DFT results

Within HSE06, MnCo₃Al₄ [#123] is found to have a net spin moment of 0.43 μ_B/atom. Within HSE06, Mn₅FePt₂Ni₈ [#2] is found to have a net spin moment of 1.82 μ_B/atom.